With r²SCAN, we obtain for orthorhombic Ga<sub>3</sub>Co<sub>13</sub> in Amm2 a formation energy of 0.0 eV atom⁻¹. Calculations on TiO2 in P-3m1 with HSE06 yield a formation energy of -3.0 eV atom⁻¹. As measured, TiO2 (phase not stated) has a formation enthalpy of -939.7 kJ/mol, or -3.246 eV/atom (298.15 K).